binary-encounter-Bethe (BEB) theory on Hartree-Fock orbitals with an ωB97M-V threshold gives gaseous CoH(CO) (name: carbonylhydridocobalt) (remark: not checked against measurements; Hartree-Fock's electronic state may differ from DFT's) a peak total electron-impact ionization cross section of 6.48 Å² and an electron energy at the peak of the ionization cross section of 90 eV.
DFT-r2SCAN predicts that a defect pair of nitrogen at the oxygen position and an oxygen vacancy (N_O–V_O) in alpha-aluminum(III) oxide (in the lowest-lying minimum on its diffusion path) (remark: a rival form or path lies close; not checked against measurements) has a relaxation volume (charge +1, Fermi level at the valence band top) of 4.8 Å³ and a relaxation volume (charge +1, Fermi level at the conduction band bottom) of 12.8 Å³.
r²SCAN + transition-state theory with r²SCAN vibrations predicts that pentamolybdenum trisilicide (space group #140) (stoichiometric compound) (remark: this method missed its lab check on diffusion in compounds; a lower path may exist) has a Arrhenius activation energy at 300 °C of the net-transport (not tracer) diffusivity of Mo (in the basal plane) of 5.66 eV, a log10 of the net-transport (not tracer) diffusivity of Mo in cm²/s at 100 °C (in the basal plane) of -75.6, a log10 of the net-transport (not tracer) diffusivity of Mo in cm²/s at 300 °C (in the basal plane) of -48.9, a log10 of the net-transport (not tracer) diffusivity of Mo in cm²/s at 400 °C (in the basal plane) of -41.5, a prefactor of the net-transport (not tracer) diffusivity of Mo (in the basal plane) of 8 cm²/s and an activation volume of the net-transport (not tracer) diffusivity of Mo (in the basal plane) of 1.26 atomic volumes.
PBEsol ΔSCF on r²SCAN geometries predicts that a Ti atom (bonded to 6 N at 2.07 to 2.16 Å; 2.3 Å into the electrode from the electrode's outer plane) in a stack of TiN(111)/amorphous HfO2/TiN(111) with an excess of 5.2 O atoms nm⁻² (remark: atoms' shifts narrowly missed their lab check; one small model of the interface; the stack has a lower, rebuilt form) has a core-level Ti 2p3/2 binding energy (from the Fermi level, calibrated to one measured line) of 455.65 eV, a core-level Ti 2p binding-energy shift (relative to the mean line inside the electrode) of 0.00 eV, an initial-state part of the Ti 2p shift (relative to the mean line inside the electrode) of 0.00 eV and a final-state (screening) part of the Ti 2p shift (relative to the mean line inside the electrode) of 0.00 eV.
B3LYP-D4/C-PCM gives the third transition state in the aqueous cleavage of the Ti-O bond of Ti(OH)2F-OTi(OH)3 (a cluster model of TiO2) by F⁻ (3 further explicit waters, etchant at 1 mol/L, a path on which the metal first binds the new group; at this point: Ti-O breaks) a Ti-O distance (bond to the leaving group) of 2.898 Å and a magnitude of the imaginary frequency of 88 cm-1.
LDA on r²SCAN+rVV10 geometries predicts that a free-standing (001) slab of polar orthorhombic (Pca21) Hf0.5Zr0.5O2 with 6 cation layers (polar axis c, Hf and Zr in alternate planes, with 2 × (OH⁻ added on the positive face and H⁺ added on the negative face) per 26 Å² cell, faces named by its polarization as cut) (remark: not checked against measurements) has an energy of the crystal that it was cut from relative to the bulk monoclinic (P21/c) phase of 43.9 meV per cation.
ωB97X-D3(BJ) gives gaseous In(SiH3) (name: (silyl)indium) a zero-point energy of 0.625 eV, a lowest harmonic wavenumber of 260 cm-1 and a highest harmonic wavenumber of 2177 cm-1.
r²SCAN+rVV10 gives a gain peak (mostly the symmetric C-H stretch of CH3 bonded to C) in the infrared difference spectrum (after less before, reacting groups only, field normal to the surface, 20 cm-1 line width) of the step O-H* + Si(nPr)Cl3 → O-Si(nPr)Cl2* + HCl on SiO2 (amorphous, surface OH: 4.1 nm⁻²) (cell area 1.5 nm²) (remark: such values missed their lab check in r2SCAN+rVV10; one small patch, and a learned potential made the glass; the product may have lower forms) a harmonic wavenumber of 3023 cm-1.
HSE06 on r²SCAN+rVV10 geometries gives a substrate-free HfO2 film 4 cation layers thick, cut parallel to the (111) plane of the monoclinic P21/c crystal (clean slab) (remark: this method missed its lab check; the k-mesh can miss a band edge) an ionisation energy (from the bulk band edge, mean of both faces) of 8.07 eV.
r²SCAN+rVV10 predicts that the reaction Cu(acac)2 → Cu(acac)* + acac* (dissociative adsorption) on unpassivated Mo(110) surface (1.12 nm² surface cell) has a zero-point correction to the reaction energy (from the separated reactants to the product) of -0.10 eV.
r²SCAN-D4//ωB97X-D3(BJ) predicts that the gas-phase dissociation C2HF5 → CF3CHF + F (parent molecule: pentafluoroethane) (remark: not checked against measurements) has a bond dissociation energy at 0 K of 4.87 eV.
RPBE gives niobium at the molybdenum position (Nb_Mo) in moly disilicide (space group #139) (remark: not checked against measurements) a formation energy relative to that of Nb's most stable site (extreme Mo-rich limit, where a native defect costs no energy) of 1.11 eV, a formation energy relative to that of Nb's most stable site (extreme Si-rich limit, where a native defect costs no energy) of 0.00 eV and a formation energy relative to that of Nb's most stable site (chemical potentials midway between their two extremes) of 0.00 eV.
rev-vdW-DF2//r²SCAN+rVV10 gives SiH4/β-Si3N4(0001) with 6.0 OH and 6.0 NH per nm² (molecular adsorption, coverage 0.67 nm⁻²) (remark: not checked against measurements; the surface is metastable, as it has a lower form) an adsorption energy (negative if bound) of -0.23 eV.
LDA + Kubo-Greenwood on PBEsol geometries predicts that amorphous solid Ta30Al45N25 (melt-quenched, frozen ions) (remark: the same calculation in r2SCAN missed its lab check on glasses; a learned potential made the glass) has a residual resistivity of 240 μΩ cm.
CCSD(T)//ωB97X-D3(BJ) predicts that the gas-phase ion-pair formation e⁻ + Rh(NH3) → Rh⁻ + NH3⁺ + e⁻ (remark: not checked against measurements; spin-contaminated; an atom's spin-orbit lowering may be too small) has a thermochemical threshold energy at 0 K of 9.83 eV.
HISS gives chromium at the gallium position (Cr_Ga) in monoclinic gallium sesquioxide (Ga sublattice position coordinated by 6 O atoms, mean separation 2.00 Å, total spin magnetization 1 μB (charge state +2), 2 μB (charge state +1), metastable state of the +2 defect) (remark: may be a broken-symmetry spin state; the carrier changes its orbital on the way; such barriers missed their lab check, and real ones can be far lower) a Marcus capture barrier (electron capture at charge +2) of 2.25 eV.